compound	symmetry	case	theory	remark	result
amorphous In-Ga oxide (In:Ga = 2:1)	-	108 O atoms, defect-free, quenched sample 5	LAK on r²SCAN geometries	such values missed their lab check; a learned potential made the glass	average absolute nuclear quadrupole coupling constant C_Q of ¹⁷O across all sites 3.21 MHz; average absolute nuclear quadrupole coupling constant (C_Q) of ¹⁷O for the 47 sites with 3-fold metal coordination 4.44 MHz; average absolute nuclear quadrupole coupling constant (C_Q) of ¹⁷O for the 61 sites with 4-fold metal coordination 2.26 MHz
an O vacancy with added 2 H near the interface of SiO2 on the polar faces of 4H-SiC	-	5.0 Å into the amorphous SiO2 from interface 1, the Si face, (0001), of 4H-SiC against SiO2	DFT (r2SCAN)	one site in one model; not checked against measurements	−ΔE for the capture of 2 free H atoms, with q = 0 before and after capture 6.14 eV; binding energy (positive if bound) relative to 2 free H atoms (Fermi level at the VBM of 4H-SiC) 6.14 eV; binding energy (positive if bound) relative to 2 free H atoms (Fermi level at mid-gap of 4H-SiC) 6.14 eV; binding energy (positive if bound) relative to 2 free H atoms (Fermi level at the CBM of 4H-SiC) 6.14 eV
SiO$_{2}$/Si$_{3}$N$_{4}$ interface	-	Si atom (bonded to 4 N at 1.79 to 1.88 Å and 1 Si at 2.40 Å; bonded to the added Si; 6.2 Å into the amorphous Si3N4 from the other interface) at interstitial Si (charge 0; 6.6 Å into the amorphous Si3N4 from the interface) in a stack	r²SCAN ΔSCF on HSE06 geometries	atoms' shifts narrowly missed their lab check; one small model of the interface; includes a wider rearrangement of the stack; a bond of the stack has broken; the frozen core made Si's shifts 12% too large in test molecules	ΔE$_{B}$(Si 2p) referenced to the average line position inside the a-Si$_{3}$N$_{4}$ layer without the defect -0.79 eV
amorphous gallium-zinc oxide (5:1 Ga:Zn)	-	O atom (bonded to 3 Ga; 1.63 Å from the defect) at an O vacancy holding two H (charge +2; as one H on metal and a hydroxyl; the missing O was bonded to 3 Ga; nearest metals Ga at 1.6 Å, Ga at 2.6 Å, Ga at 3.0 Å, Ga at 3.3 Å and Ga at 3.3 Å)	HSE06 on r²SCAN geometries	such values missed their lab check; a learned potential made the glass	C_Q (e²qQ/h) of ¹⁷O 3.24 MHz
single magnesium atom on the (100) face of iridium	-	-	DFT-PBEsol	the same calculation in r2SCAN+rVV10 missed its lab check on metal adatoms	adatom adsorption energy E$_{ads}$ (gas-phase atom as zero, negative if bound) -3.652 eV
rutile SnO2	P42/mnm	Ta on Sn's site next to Zn on Sn's site, charge +1, spin 1, about C1 symmetry, nucleus: Sn with 6 O at 2.03 to 2.07 Å, 4.7 Å from the atom with the most spin	DD-PBE0 on HSE06 geometries	the isotropic part lacks core polarization	isotropic component of the tin-119 hyperfine tensor 11.4 MHz; ¹¹⁹Sn dipolar hyperfine coupling T (A∥ = a$_{iso}$ + 2T) 0.19 MHz
hydroxylated m-HfO$_{2}$($\bar{1}$11) with terminal and bridging OH coverages of 2.3 and 2.3 nm⁻²	-	C atom (in C8H19HfO3; bonded to O and 3 C; one of 2 alike) of the adsorbed product of the step O-Hf(OtBu)3* + H2O → O-Hf(OH)(OtBu)2* + tBuOH (earlier: Hf(OtBu)4 binds at O-H and loses OtBu as tBuOH), at a coverage of 0.76/nm²	PBEsol ΔSCF on r²SCAN+rVV10 geometries	not checked against measurements; the product may have lower forms	core-level C 1s binding-energy shift (relative to C bonded to O and 3 C in gaseous Hf(OtBu)4) 0.15 eV
amorphous Ga-Zn oxide (Ga:Zn = 1:2)	-	O atom (bonded to 2 Ga and 1 Zn; 2.84 Å from the defect) at interstitial H (charge -1; as a hydroxyl; nearest metals Zn at 2.5 Å, Zn at 2.6 Å, Ga at 2.7 Å, Zn at 2.7 Å and Ga at 2.7 Å)	DFT (r2SCAN)	such values missed their lab check; a learned potential made the glass; metals trap two of the electrons, and in HSE06 such forms are almost never as stable as charge +1; includes a lasting rearrangement of the glass	C_Q (e²qQ/h) of ¹⁷O 5.66 MHz; asymmetry parameter of the nuclear quadrupole interaction 0.50
interstitial H near the interface of amorphous HfO2 on monolayer WS2	-	0.4 Å into the monolayer WS2 from interface 1, bonded to 1 O at charge +1, bonded to 1 Hf at charge -1, Fermi level at the VBM of monolayer WS2, against H2 molecules	r²SCAN+rVV10	one site in one model; not checked against measurements	formation energy (q = +1) -1.77 eV; formation energy (q = 0) 1.76 eV
layer of atomic O on the Ru(10$\bar{1}$1) surface	-	4.5 at./nm² of O	r²SCAN+rVV10 on rescaled rev-vdW-DF2 geometries	the same calculation in rev-vdW-DF2 missed its lab check on pure metals	mean adsorption energy per adsorbed O atom with respect to gaseous H$_{2}$O minus H$_{2}$, negative = exothermic -0.59 eV
amorphous indium-zinc oxide (1:2 In:Zn)	-	O atom (bonded to 1 In and 3 Zn; 2.84 Å from the defect) at interstitial H (charge -1; as H on metal; nearest metals Zn at 1.6 Å, Zn at 1.7 Å, Zn at 3.2 Å, Zn at 3.2 Å and Zn at 3.2 Å)	DFT (r2SCAN)	not checked against measurements; a learned potential made the glass; usually not the lowest form at this charge; without the cell's charged background, about 0.2 eV higher per unit of positive charge; with the core hole its sign may differ	initial-state O 1s core-level binding energy shift relative to the O average in the defect-free film -0.08 eV; initial-state O 1s core-level shift (CLS) from the same atom's binding energy in the pristine structure -0.06 eV
aqueous cleavage of the Si-H bond of Si-H at a corner of a ten-atom cage cut from silicon and capped with H, as on a (111) face (a cluster model of silicon) by HF2⁻ with NH4⁺	-	reactants plus 3 explicit H2O, preformed etchant complex conc. 1 M, direct non-adduct route	LC-ωPBE-D3(BJ)/SMD//B3LYP-D4	this method missed its lab check; the change with temperature is unreliable	log10 of the Eyring rate constant per bond (s⁻¹) at 80 °C and 1 M preassociated etchant -8.7